Computed values

compound & space group & functional & result \\
\hline
Au5Ga2Ge2 & C2/m & r²SCAN & Ge 4s orbital occupancy per atom 1.7; occupied Ge 4s band center relative to the Fermi level -8.46 eV; Ge 4p orbital occupancy per atom 2.7; occupied Ge 4p band center relative to the Fermi level -3.72 eV \\
CsLiLa2Te4 & Cmcm & r2SCAN+rVV10 & Cs 5p orbital occupancy per atom 6.0; occupied Cs 5p band centre relative to the VBM -7.77 eV; La 5d orbital occupancy per atom 1.8; La 4f orbital occupancy per atom 0.2; occupied La 4f band centre relative to the VBM -0.75 eV; Te 5s orbital occupancy per atom 1.7 \\